## IrRhPt₁₀ [I4/mmm], biaxial ε∥ = +3%, (001) plane
DFT-HSE06 results
calculated band-gap energy: 0.00 eV

## BaCaAg₂P₂ [P3̄m1]
M05 results
calculated band-gap energy: 1.28 eV

## Sb₄Se₃ [Pnma], external pressure of 2 GPa
N12-SX results
calculated band-gap energy: 1.29 eV

## NaCd₂GaSe₄ [I4̄]
DFT-PBEsol results
calculated band-gap energy: 0.95 eV

## B3As2Sb [I-4m2], +4.5% shear strain between [001] and [110]
DFT-r2SCAN results
calculated band-gap energy: 0.75 eV

## scheelite-type LaAsO₄
mBJ results
calculated band-gap energy: 4.78 eV

## RuAu [P4/nmm]
OFR2 results
calculated band-gap energy: 0.00 eV

## Mg₂La₃Ag [P4/mmm]
DFT-HSE06 results
calculated band-gap energy: 0.00 eV

## SnC₇Si₄ [P1]
WC results
calculated band-gap energy: 0.00 eV

## Li₂InBS₄ [I4̄]
DFT-r2SCAN results
calculated band-gap energy: 3.51 eV

## KMg4Sb3 [R-3m], +3% biaxial strain in the (0001) plane, other dimensions held
DFT-r2SCAN results
calculated band-gap energy: 0.96 eV

## chalcopyrite LiInTe₂, biaxial ε∥ = +2.4%, (110) plane
DFT-PBEsol results
calculated band-gap energy: 1.31 eV
expt.: unstrained LiInTe2 (chalcopyrite, I-42d): band gap 1.46 eV

## InGa₄P₂Sb₃ [R3m], external pressure of 1 GPa
DFT (LDA) results
calculated band-gap energy: 0.00 eV

## Ag₄SrPbO₄ [C2]
RS-DDH+SOC results
calculated band-gap energy: 2.65 eV

## Zr₂RhNiCu₂Al₂ [P4̄m2]
DFT-PBEsol results
calculated band-gap energy: 0.00 eV

## C₆N₄ [P2₁/c]
HSEsol results
calculated band-gap energy: 3.01 eV

## MgTiAuCu [F-43m]
r2SCAN+SOC results
calculated band-gap energy: 0.00 eV

## GaAl5P6 [P-4m2]
GW (G0W0 from HSE06) results
calculated band-gap energy: 2.48 eV

## Nb₃MoS₅Se₃ [P3m1]
DFT-PBEsol results
calculated band-gap energy: 0.00 eV

## YAl3O6 [R3], +1.5% uniaxial strain along [0001]
HISS results
calculated band-gap energy: 8.20 eV

## 2H-WS₂ [P6₃/mmc], +2.25% shear, axes [112̄0] and [0001]
HSE06+D3 results
calculated band-gap energy: 1.67 eV
expt.: unstrained WS2 (2H, P63/mmc): band gap 1.4 eV (bulk, indirect)

## Zn₄SSe₃ [P4̄m2]
DFT-HSE06 results
calculated band-gap energy: 2.59 eV

## TiPtSi [F-43m], at 6 GPa
DFT-HSE06 results
calculated band-gap energy: 1.66 eV

## ScInN₂ [R3m], +1.5% strain applied along the [0001] axis
GW (G0W0 from HSE06) results
calculated band-gap energy: 2.34 eV